First-principles data

trigonal CuFeSe2 (copper iron selenide) (No. 156), -0.75% biaxial strain parallel to (0001)
functional: PBEsol
density of states within about 0.2 eV of the Fermi level: 1.026 states/eV per atom
mean Fermi velocity: 2.039 10⁵ m/s
spin polarisation near the Fermi level: -34.57 %
largest spin moment on one atom: 3.012 μB

trigonal GaIn3Se2Te2 (No. 156), +1% biaxial strain parallel to (0001)
functional: PBE+D3(BJ)
strain normal to the (0001) plane: -0.586 %

monoclinic titanium vanadium platinum silicide Ti2VPtSi4 (No. 6), under 4 GPa pressure
functional: PBEsol
volume: 13.9 Å³ per atom

CdSnSe2 (P4mm), on the lattice of CdSnS2
functional: r2SCAN+rVV10
density of states within about 0.2 eV of the Fermi level: 0.192 states/eV per atom
mean Fermi velocity: 3.806 10⁵ m/s

tetragonal iron silicide Fe2Si3 (No. 116), +2.25% biaxial strain parallel to (001)
functional: PBEsol
remark: doubtful: the gap is so narrow that the bands may be crossed or inverted
calculated smallest direct gap: 0.109 eV

hexagonal gallium aluminum nitride GaAl2N3 (No. 186), shear strain of +1.8% between the [1-100] and [0001] directions
functional: PET-MAD-S 1.6 (machine-learned potential)
energy relative to the unstrained cell: 1.104 meV/atom
shear stress: 1.879 GPa

trigonal lanthanum bismuth aluminum oxide LaBiAl2O6 (No. 164)
functional: PBEsol
formation energy: -2.59 eV per atom

orthorhombic ordered GaAs0.5Sb0.5 (No. 25), -2% biaxial strain parallel to (001)
functional: CHGNet 0.3.0 (machine-learned potential)
energy relative to the unstrained cell: 1.707 meV/atom
mean in-plane stress, positive in tension: -0.481 GPa